First-principles data

Formula	Symmetry	System	Method	Effective mass of electrons [m_e]
Li14P2N6O3	P-3	(0001) biaxial strain, ε = +2.4%	DFT-PBEsol	0.61